Crystal & Case & Functional & Minimum Ru-Cu distance [Å] & q$_{Bader}$(Ru solute) [e] & Expansion normal to the boundary relative to the clean boundary [Å] \\
\hline
Ru at the Σ11 STGB (boundary plane (332), tilt axis [1-10]) in fcc Cu & substituting for Cu, 0.83 solute atoms per nm² & DFT (r2SCAN) & 2.53 & -0.20 & 0.00 \\